DFT results

rev-vdW-DF2 predicts that CdN3 in P21/c (at 12 GPa) has a calculated minimum direct band gap of 0.525 eV.

evGW0@PBEsol predicts that C20H17ClN2O4 in P1 has a calculated minimum direct band gap of 5.787 eV.